{"compound": "NaSrSb", "space_group": "F-43m", "method": "PET-MAD-S 1.6 (machine-learned potential)", "Voigt–Reuss–Hill shear modulus [GPa]": 14.59, "modulus of elasticity (Hill average) [GPa]": 36.91, "elastic constant C11 [GPa]": 49.08, "elastic constant C12 [GPa]": 14.75, "elastic constant C44 [GPa]": 13.08, "Voigt-Reuss-Hill Poisson ratio ν_VRH": 0.265}
{"compound": "CoPdSi₄", "space_group": "R3̄m, No. 166", "method": "PET-OMat-S (machine-learned potential)", "Voigt–Reuss–Hill shear modulus [GPa]": 44.27, "modulus of elasticity (Hill average) [GPa]": 120.1, "elastic constant C11 [GPa]": 206.3, "elastic constant C12 [GPa]": 114.9, "elastic constant C13 [GPa]": 108.9, "elastic constant C33 [GPa]": 184.5}
{"compound": "Au2GeSe3", "space_group": "Imm2", "method": "PET-MAD-S 1.6 (machine-learned potential)", "Voigt–Reuss–Hill shear modulus [GPa]": 8.65, "modulus of elasticity (Hill average) [GPa]": 24.29, "Voigt-Reuss-Hill Poisson ratio ν_VRH": 0.405, "polycrystalline longitudinal sound velocity [km/s]": 2.636, "S-wave velocity of the polycrystalline material [km/s]": 1.054, "Debye temperature from elastic constants [K]": 121.5}
{"compound": "Ga₂Al₅As₄Sb₃", "space_group": "R3m, No. 160", "method": "N12", "Voigt–Reuss–Hill shear modulus [GPa]": 36.36, "modulus of elasticity (Hill average) [GPa]": 91.36, "elastic constant C11 [GPa]": 115.4, "elastic constant C12 [GPa]": 38.99, "elastic constant C13 [GPa]": 31.60, "elastic constant C33 [GPa]": 127.1}
{"compound": "PtInSn", "space_group": "F4̄3m, No. 216", "method": "PBEsol", "Voigt–Reuss–Hill shear modulus [GPa]": 33.08, "modulus of elasticity (Hill average) [GPa]": 90.05, "highest Γ-point phonon frequency of the simulation cell [cm^-1]": 167.3, "Voigt-Reuss-Hill Poisson ratio ν_VRH": 0.361, "polycrystalline longitudinal sound velocity [km/s]": 3.745, "S-wave velocity of the polycrystalline material [km/s]": 1.747}
{"compound": "Sr₃GeO", "space_group": "Imma, No. 74", "method": "MACE-MPA-0 (machine-learned potential)", "Voigt–Reuss–Hill shear modulus [GPa]": 28.29, "modulus of elasticity (Hill average) [GPa]": 70.85, "Voigt-Reuss-Hill Poisson ratio ν_VRH": 0.252, "polycrystalline longitudinal sound velocity [km/s]": 4.343, "S-wave velocity of the polycrystalline material [km/s]": 2.500, "Debye temperature from elastic constants [K]": 279.8}
{"compound": "Cd₂HgZnS₄", "space_group": "P4̄m2, No. 115", "method": "PET-OMAD-S (machine-learned potential)", "Voigt–Reuss–Hill shear modulus [GPa]": 19.62, "modulus of elasticity (Hill average) [GPa]": 53.35, "elastic constant C11 [GPa]": 95.60, "elastic constant C12 [GPa]": 37.05, "elastic constant C13 [GPa]": 56.02, "elastic constant C33 [GPa]": 80.33}
{"compound": "LuInV₂O₈", "space_group": "I4̄m2, No. 119", "method": "PET-MAD-S 1.6 (machine-learned potential)", "remark": "doubtful: the cell is unstable against strain in DFT", "Voigt–Reuss–Hill shear modulus [GPa]": 38.44, "modulus of elasticity (Hill average) [GPa]": 106.4, "Voigt-Reuss-Hill Poisson ratio ν_VRH": 0.384, "polycrystalline longitudinal sound velocity [km/s]": 5.938, "S-wave velocity of the polycrystalline material [km/s]": 2.582, "Debye temperature from elastic constants [K]": 374.4}